Calculated properties

With DFT-LDA, we obtain for Na2LiBiO4 (space group Fmmm) (remark: doubtful: it includes the strain energy of another functional's geometry) an energy of mixing from Li3BiO4 and Na3BiO4 in the I4/mmm structure of 32.85 meV/atom.